Simulation summary

Q: What does RPBE give for orthorhombic TiSnPb$_{2}$O$_{6}$ (Amm2) (remark: doubtful: it includes the strain energy of another functional's geometry)?
A: The formation enthalpy is -1.66 eV/atom.

Task: estimate the PBE+U result for orthorhombic Ag$_{2}$Mn$_{2}$F$_{7}$ (Imma).
Answer: formation enthalpy -2.28 eV/atom

In the lab, VO2 (P42/mnm) shows a formation enthalpy of -713 kJ/mol (tetragonal).
Task: estimate the PBEsol result for tetragonal rutile VO$_{2}$ (remark: doubtful: it includes the strain energy of another functional's geometry).
Answer: formation enthalpy -2.44 eV/atom

Q: What does LAK give for rhombohedral Sn$_{2}$Nb$_{3}$Ta$_{3}$ (R32) (remark: doubtful: it includes the strain energy of another functional's geometry)?
A: The formation enthalpy is -0.07 eV/atom.

Task: estimate the r²SCAN result for rhombohedral Mo$_{3}$WZrHf (R3m) (remark: doubtful: it includes the strain energy of another functional's geometry).
Answer: formation enthalpy -0.14 eV/atom

Task: estimate the vdW-DF-C09 result for hexagonal RePbO$_{3}$ (P6$_{3}$mc).
Answer: formation enthalpy -1.29 eV/atom

Q: What does PBE give for RbInH4 (I-4m2)?
A: The formation enthalpy is -0.02 eV/atom.

Task: estimate the MACE-MPA-0 (machine-learned potential) result for hexagonal ReTiSe$_{4}$ (P$\bar{6}$m2) (remark: doubtful: it includes the strain energy of another functional's geometry).
Answer: formation enthalpy -0.53 eV/atom

Task: estimate the PBEsol result for tetragonal SnCdPb$_{3}$S$_{5}$ (I4mm).
Answer: formation enthalpy -0.51 eV/atom

Q: What does PBEsol give for Hf3Zr (Pmm2)?
A: The formation enthalpy is 0.00 eV/atom.

Task: estimate the LAK result for rhombohedral Cd$_{2}$GeSiO$_{6}$ (R3) (remark: doubtful: it includes the strain energy of another functional's geometry).
Answer: formation enthalpy -1.99 eV/atom

Q: What does PBE give for orthorhombic Ni$_{7}$Ru$_{2}$Fe$_{2}$Mn (Pmmm)?
A: The formation enthalpy is 0.02 eV/atom.

Task: estimate the PBE+D3(BJ) result for monoclinic Nb$_{2}$W$_{2}$S$_{7}$Se (Pm).
Answer: formation enthalpy -1.00 eV/atom

Q: What does PBEsol give for tetragonal Al$_{4}$Te (P4$_{2}$/nmc)?
A: The formation enthalpy is 0.22 eV/atom.

Task: estimate the PBE result for orthorhombic In$_{4}$Te$_{2}$SeS (Fmm2).
Answer: formation enthalpy -0.35 eV/atom

Task: estimate the PBE+U result for rhombohedral Cr$_{3}$CdO$_{7}$ (R$\bar{3}$).
Answer: formation enthalpy -1.87 eV/atom